{"compound": "(001)-oriented MnP-type iron monoarsenide surface", "system": "8.9 Å thick layer", "method": "HSEsol", "remark": "not the ground state; doubtful: it includes the strain energy of another functional's geometry", "surface formation energy [J/m²]": 0.8}